[PBE] Al2GaInO6 (Cm), -1.5% biaxial strain in the (100) plane: energy relative to the unstrained cell = 4.273 meV/atom, mean in-plane stress, positive in tension = -3.977 GPa
[PET-OMat-S (machine-learned potential)] Mo2ZrN3 (P6322), +2.4% biaxial strain in the (11-20) plane, other dimensions held: energy relative to the unstrained cell = 26.10 meV/atom, mean in-plane stress, positive in tension = 15.04 GPa
[PET-OMat-S (machine-learned potential)] NbTaK2O6 (P4/mmm), +2.4% uniaxial strain along [001], other dimensions held: energy relative to the unstrained cell = 8.366 meV/atom, uniaxial stress, positive in tension = 8.125 GPa
[PBE] ZnHgSeTe (Pmm2), +4.5% biaxial strain in the (001) plane, other dimensions held: energy relative to the unstrained cell = 31.14 meV/atom, mean in-plane stress, positive in tension = 3.399 GPa
[PBEsol] orthorhombic zinc silicon nitride, -1.5% uniaxial strain along [100]: energy relative to the unstrained cell = 2.323 meV/atom, uniaxial stress, positive in tension = -4.694 GPa
[PET-OMat-S (machine-learned potential)] Ge2Si3 (R3m), +2% biaxial strain in the (0001) plane: energy relative to the unstrained cell = 9.462 meV/atom, mean in-plane stress, positive in tension = 3.393 GPa
[PET-OMAD-S (machine-learned potential)] t-zirconia, +3.6% biaxial strain in the (001) plane: energy relative to the unstrained cell = 45.59 meV/atom, mean in-plane stress, positive in tension = 17.34 GPa
[PET-MAD-S 1.6 (machine-learned potential)] wurtzite magnesium telluride (P63mc), -1% biaxial strain in the (11-20) plane: energy relative to the unstrained cell = 1.076 meV/atom, mean in-plane stress, positive in tension = -0.509 GPa
[MACE-MPA-0 (machine-learned potential)] Zn3PSb (Pmm2), -1.2% biaxial strain in the (001) plane: energy relative to the unstrained cell = 1.024 meV/atom, mean in-plane stress, positive in tension = -0.636 GPa
[PET-MAD-S 1.6 (machine-learned potential)] TiVN2 (Pmm2), +2% biaxial strain in the (010) plane: energy relative to the unstrained cell = 15.18 meV/atom, mean in-plane stress, positive in tension = 13.41 GPa
[PET-MAD-S 1.6+D3(BJ) (machine-learned potential)] BiSbSeTe2 (Cm), +2% biaxial strain in the (001) plane, other dimensions held: energy relative to the unstrained cell = 4.797 meV/atom, mean in-plane stress, positive in tension = 1.124 GPa
[MACE-MPA-0 (machine-learned potential)] rhombohedral Fe2S3O12, +2% biaxial strain in the (0001) plane: energy relative to the unstrained cell = 2.341 meV/atom, mean in-plane stress, positive in tension = 1.334 GPa
[SevenNet-l3i5 (machine-learned potential)] NiWO4 (P2/c), +2% uniaxial strain along [100] (remark: not the ground state): energy relative to the unstrained cell = 1.771 meV/atom, uniaxial stress, positive in tension = 2.542 GPa
[PET-MAD-S 1.6 (machine-learned potential)] Li6PAs (P-6m2), +4.5% biaxial strain in the (10-10) plane, other dimensions held: energy relative to the unstrained cell = 17.62 meV/atom, mean in-plane stress, positive in tension = 3.674 GPa
[PBE] GaIn3P4 (P-43m), -2% uniaxial strain along [110]: energy relative to the unstrained cell = 3.026 meV/atom, uniaxial stress, positive in tension = -1.928 GPa
[PET-OMat-S (machine-learned potential)] orthorhombic tridymite (silica) (C2221), -2.4% biaxial strain in the (100) plane, other dimensions held: energy relative to the unstrained cell = 5.604 meV/atom, mean in-plane stress, positive in tension = -2.433 GPa